First-principles data

- α-GaN, point defect Li_Ga, charge +1, spin 3/2, about Cs symmetry, nucleus: Ga with 4 N at 1.92 to 1.95 Å, 1.95 Å from the atom with the most spin, mean of 4 alike: r2SCAN on HSE06 geometries (remark: a lower, rearranged state exists; the ground state is unsure) nuclear quadrupole coupling constant (NQCC) of gallium-69 10.5 MHz, atomic spin population (Voronoi partitioning) -0.006 electrons